compound & system & theory & remark & result \\
\hline
reaction Ta(HN(CH3)2)(N(CH3)2)2(NH2)* → Ta(N(CH3)2)2(NH2)* + HN(CH3)2* on N-terminated ε-TaN(10-11) & - & harmonic transition-state theory on RPBE//rev-vdW-DF2 & - & log10 of the rate constant of the forward reaction in s⁻¹ at 200 °C 10.3; log10 of the rate constant of the forward reaction in s⁻¹ at 300 °C 10.8; log10 of the rate constant of the forward reaction in s⁻¹ at 400 °C 11.2; log10 of the reverse reaction rate per site in s⁻¹ at unit coverages and 300 °C -5.8 \\
dissociation of adsorbed SiBrCl into SiCl* and Br* on Si-terminated t-MoSi$_{2}$(112) (tetragonal) & - & harmonic transition-state theory on r2SCAN+rVV10//rev-vdW-DF2 & the same calculation in rev-vdW-DF2 missed its lab check on barriers & log10 of the rate constant of the forward reaction in s⁻¹ at 200 °C 10.1; log10 of the rate constant of the forward reaction in s⁻¹ at 300 °C 10.5; log10 of the rate constant of the forward reaction in s⁻¹ at 400 °C 10.8 \\
BO* dissociation to B* and O* on the Ru(0001) surface & - & harmonic transition-state theory on RPBE//rev-vdW-DF2 & - & log10 of the rate constant of the forward reaction in s⁻¹ at 200 °C -9.2; log10 of the rate constant of the forward reaction in s⁻¹ at 300 °C -5.5; log10 of the rate constant of the forward reaction in s⁻¹ at 400 °C -2.8; log10 of the reverse reaction rate per site in s⁻¹ at unit coverages and 300 °C 0.7 \\
reaction Al(dmap)* → Al* + dmap* on Ni(111) & dmap: 1-dimethylamino-2-propoxide & harmonic transition-state theory on optB88-vdW//rev-vdW-DF2 & the same calculation in rev-vdW-DF2 missed its lab check on barriers; DFT didn't follow the whole path & log10 of the rate constant of the forward reaction in s⁻¹ at 200 °C -6.3; log10 of the rate constant of the forward reaction in s⁻¹ at 300 °C -3.2; log10 of the rate constant of the forward reaction in s⁻¹ at 400 °C -0.9; log10 of the reverse reaction rate per site in s⁻¹ at unit coverages and 300 °C 8.0 \\